Simulation summary

Q: What does r2SCAN give for an interstitial He atom in VAl2O5 [Cmcm]?
A: The binding energy of one added He atom is -0.63 eV, the volume that one added He atom takes up is 1.3 Å³ and the change of the cell's net moment with one He atom added is 0.00 μB.